First-principles data

Task: estimate the GGA-PBE result for Nb4C4N (space group Cm, #8).
Answer: formation energy from the elements -0.28 eV atom⁻¹

Q: What does PBE+D3(BJ) give for neutral Pb on the Sn site in lead metastannate (space group Cmcm, #63) (pure-element reservoirs, 30-atom supercell)?
A: The E_f is 2.42 eV.